Computed values

GW (G₀W₀@r2SCAN) gives GeAs$_4$Se$_7$ (space group P-3m1) a calculated band gap of 0.67 eV.
HSE06 predicts that NiAuSe2 (space group R-3m) has a calculated band gap of 0.00 eV.
HSE06 predicts that K$_4$YNp$_3$O$_{12}$ (space group Im-3m) has a calculated band gap of 2.69 eV.
HSE06 predicts that YPd$_5$Sb (space group P4/mmm) has a calculated band gap of 0.00 eV.